Calculated properties

When RuSi deposition on (110)-oriented, Ru/Si-terminated CsCl-type RuSi by thermal ALD with RuF5 dosed before SiH2Cl2 (doses: 10 Pa for 2 s then 100 Pa for 10 s, with 5 s purges) is calculated with a mean-field microkinetic model on r2SCAN+rVV10//rev-vdW-DF2 (worse than guessing on published processes) (remark: this model missed its lab check; some by-products' volatility is assumed; saturation is unsure, as dense layers rebuild the surface; self-limited growth, off the film's composition), the net Ru deposition per ALD cycle at 100 °C is 3.9 atoms/nm² and the net Si deposition per ALD cycle at 100 °C is 0.00 atoms/nm². We ran a mean-field microkinetic model on r2SCAN+rVV10//rev-vdW-DF2 (worse than guessing on published processes) on thermal ALD of Ru on Ru(0001) from Ru(CH2CHCHCH2)(PhEt), then O3 (doses: 10 Pa for 2 s then 100 Pa for 10 s, with 5 s purges, PhEt: ethylbenzene) (remark: this model missed its lab check; the precursor already loosens a ligand as it lands; the model has no sink for the precursor's carbon, so any that stays limits growth; no growth of Ru, with solid RuO2 favoured; that may be false, as this functional puts deposition too far uphill) and found that its net Ru deposition per ALD cycle at 100 °C is 0.00 atoms/nm².